First-principles data

Compound & Symmetry & Case & Theory & Remark & Result & experimental value \\
\hline
Y2NbIr4Ga3 & P-4m2 & - & r²SCAN & - & reflectance at a wavelength of 450 nm 50 %; reflectance at a wavelength of 550 nm 48 %; reflectance at a wavelength of 633 nm 50 %; reflectance at a wavelength of 650 nm 50 % & - \\
HgIn$_2$HfBr$_6$ & P1 & - & r²SCAN+rVV10 & - & occupation n_4p per Br atom 5.3; Br 4p-band center vs. VBM (occupied states) -3.11 eV & - \\
Rb2TcOCl5 & I4mm & - & r²SCAN+rVV10 & - & d$_{NN}$(Tc–O) 1.65 Å; d$_{NN}$(Tc–Cl) 2.39 Å; d$_{NN}$(Rb–Cl) 3.40 Å & - \\
Lu$_3$Ru$_2$Cu & P4/mmm & - & r²SCAN & - & d$_{NN}$(Lu–Ru) 2.82 Å; d$_{NN}$(Lu–Cu) 2.93 Å & - \\
Fe$_2$PSe$_3$ & Pm & - & HSE & - & computed VBM–CBM gap 0.5 eV & - \\
Sr$_5$Ca$_2$Sn$_3$N$_2$ & Cmmm & - & r²SCAN & - & lightness in the CIE L*a*b* color space 69; a* (CIELAB colour) -1; b* 0.00; chroma (C*$_{ab}$) 1 & - \\
YCu4As2 & P42/mnm & - & r²SCAN & - & average Y Bader charge 1.73 e; average Cu Bader charge 0.06 e; average As Bader charge -0.99 e & - \\
Tl2MgTe2 & Ibam & - & r²SCAN+rVV10 & - & average volume per atom 34 Å³/atom & - \\
CoNiZnGa & F-43m & - & r²SCAN & - & ε$_2$ at 3 eV excluding the intraband (Drude) term 8.0; ε$_2$ at 5 eV excluding the intraband (Drude) term 10 & - \\
Rb2Sc2US6 & C2/m, No. 12 & - & HSE & - & computed smallest valence-to-conduction band separation at the same k-point 2.65 eV & - \\
IrSbSe$_4$ & C2/m & 121Sb Mössbauer spectrum & r²SCAN+rVV10 & - & δ$_{IS}$ (Sb, rel. to InSb) -0.63 mm/s; quadrupolar coupling constant at the Sb nucleus 4.21 mm/s; V$_{zz}$ at the Sb nucleus -9.60 ×10²¹ V/m²; Sb-site field-gradient asymmetry parameter 0.57 & - \\
Rb$_3$AuH$_4$ & Pmmn & - & r²SCAN & - & energy offset between the first and second valence bands 0.08 eV & - \\
Pd$_6$CuIn & P4/mmm & - & r²SCAN & metallic, and in good metals electrons carry most of the heat & ratio of bulk modulus to shear modulus 4.12; longitudinal wave speed c$_L$ 4.46 km/s; transverse sound velocity 1.91 km/s; mean acoustic wave velocity 2.16 km/s; characteristic Debye temperature Θ 260 K; minimum lattice thermal conductivity 0.76 W m⁻¹ K⁻¹ & - \\
MgCr$_2$Sb$_2$(PO$_4$)$_4$ & P-1 & - & r²SCAN+U & - & ratio of bulk modulus to shear modulus 2.03; longitudinal wave speed c$_L$ 5.11 km/s; transverse sound velocity 2.78 km/s; mean acoustic wave velocity 3.11 km/s; characteristic Debye temperature Θ 387 K; minimum lattice thermal conductivity 1.0 W m⁻¹ K⁻¹ & - \\
Nb3CSe3 & P21/m & - & r²SCAN & - & niobium 4d density of states at the Fermi energy per eV per niobium atom 0.60; carbon 2p density of states at the Fermi energy per eV per carbon atom 0.054; selenium 4p density of states at the Fermi energy per eV per selenium atom 0.15 & - \\
K$_2$Tl$_2$MnO$_6$ & C2/m & - & r²SCAN shifted to the HSE06 gap & - & index of refraction at 589 nm for light polarized perpendicular to the ab-plane 2.03; n$_a$(589 nm) 2.40; refractive index along the b axis at 589 nm 2.43 & - \\
Sc4PTe2Se & P2/m & - & r²SCAN & - & ε$_2$ at 0.5 eV excluding the intraband (Drude) term 34; ε$_2$ at 0.75 eV excluding the intraband (Drude) term 11; ε$_2$ at 1 eV excluding the intraband (Drude) term 7.9; ε$_2$ at 1.25 eV excluding the intraband (Drude) term 8.9; ε$_2$ at 1.5 eV excluding the intraband (Drude) term 12; ε$_2$ at 2 eV excluding the intraband (Drude) term 8.0 & - \\
Li$_2$PbSiSe$_2$S$_2$ & C2 & - & r²SCAN shifted to the HSE06 gap & - & RI at 589 nm (close to the ab-plane normal) 2.76; refractive index along the b axis at 589 nm 2.84; refractive index n at 6° from [100] (λ = 589 nm) 2.95 & - \\
Ti$_3$NbS$_8$ & R-3m & - & r²SCAN+rVV10 & - & E$_f$ -1.4 eV/atom & - \\
In3Te2 & R-3m & - & r²SCAN+rVV10 & - & E$_f$ -0.3 eV/atom & - \\
NaNS2O4F2 & P21/c & - & r²SCAN & - & ΔE$_{hull}$ 109 meV atom⁻¹; energy of cohesion 3.94 eV/atom; crystallographic density D$_x$ 2.34 g/cm³ & - \\
YMgCu4 & F-43m & - & r²SCAN & - & Bader volume averaged over Y sites 15.4 Å3; Bader volume averaged over Mg sites 6.5 Å3; Bader volume averaged over Cu sites 17.6 Å3 & - \\
Ag3SnSe2S2 & C2 & - & r²SCAN+rVV10 & - & real permittivity ε′ at 633 nm 6.1; imaginary permittivity ε″ at 633 nm 2.0 & - \\
Cs2Sn2O3 & I213 & - & r²SCAN+rVV10 & - & ΔE$_{hull}$ 0.0 meV atom⁻¹; energy of cohesion 4.06 eV/atom; crystallographic density D$_x$ 5.18 g/cm³; formation energy per atom including spin-orbit coupling -1.621 eV/atom & Cs2Sn2O3 (orthorhombic, Pnma): density 4.84 g/cm³ \\